Simulation summary

Task: estimate the hybrid DFT (HSE06) result for carbon-doped polar orthorhombic ZrO2 (space group Pca2_1), C on 1.56% of anion sites, compensating V_O on 1.56% of O sites (stress-free, Zr32CO62 cell) (remark: not checked against measurements).
Answer: Hill bulk modulus 212 GPa and Hill shear modulus 101 GPa

Q: What does r²SCAN+rVV10 give for tetragonal (P42/nmc) Hf0.75Zr0.25O2 with Ti on 3.12% of the cation sites (stress-free, one quasi-random Hf23Zr8TiO64 cell) (remark: not checked against measurements)?
A: The Hill bulk modulus is 198 GPa and the Hill shear modulus is 56 GPa.

Task: estimate the r²SCAN+rVV10 result for tetragonal (P42/nmc) Hf0.5Zr0.5O2 with Sc on 3.12% of the cation sites and H on 1.56% of the anion sites (stress-free, one quasi-random Zr16Hf15ScO63H cell) (remark: not checked against measurements).
Answer: Hill bulk modulus 198 GPa and Hill shear modulus 73 GPa

Task: estimate the r²SCAN+rVV10 result for Hf0.5Zr0.5O2 in the tetragonal P42/nmc structure with Eu replacing 12.5% of the cations, charge-balanced by vacancies on 3.12% of the O sites (stress-free, one quasi-random Hf14Zr14Eu4O62 cell) (remark: not checked against measurements; the tetragonal cell is distorted, and is tetragonal only on average; nearer to cubic than to tetragonal).
Answer: Hill bulk modulus 214 GPa and Hill shear modulus 80 GPa

Q: What does DFT (r2SCAN) give for Hf0.75Zr0.25O2 (polar orthorhombic Pca2₁) doped with Mg on 6.25% of the cation sublattice and charge-balanced by vacancies on 3.12% of O sites (stress-free, one quasi-random Hf23Zr7Mg2O62 cell) (remark: not checked against measurements)?
A: The Hill bulk modulus is 208 GPa and the Hill shear modulus is 101 GPa.